DFT results

formula  case  functional  remark  binding energy (positive if bound) relative to interstitial H 5.0 Å into the 4H-SiC (Fermi level at the VBM of 4H-SiC) [eV]  binding energy (positive if bound) relative to interstitial H 5.0 Å into the 4H-SiC (Fermi level at mid-gap of 4H-SiC) [eV]  binding energy (positive if bound) relative to interstitial H 5.0 Å into the 4H-SiC (Fermi level at the CBM of 4H-SiC) [eV]
carbon dangling bond (three silicon neighbors) with added hydrogen near the interface between SiO2 and the polar faces of 4H-SiC (model 3)  depth 0.9 Å in the 4H-SiC, SiO2 on C-face (000-1), interface 2  HSE  one site in one model; a lower structure may be missing; this method missed its lab check  2.64  4.21  1.82